Calculated properties

compound; space group; theory; result
IrLa4S3; I4/mmm; r²SCAN+rVV10; "shear modulus 33.3 GPa; Young's modulus 86.4 GPa; Poisson ratio 0.30; density 6.74 g/cm³; hydrostatic bulk modulus 68.5 GPa; universal anisotropy index 0.45"
ZnCu2TeO6; C2/c; r²SCAN shifted to the HSE06 gap; "onset of direct absorption at 1 per μm 3.20 eV; computed onset above band gap 0.04 eV; onset of direct absorption at 10 per μm 3.25 eV; direct absorption at 589 nm 0.00 per μm; efficiency of an ideal solar cell 0.5 μm thick by direct absorption 2.8 %"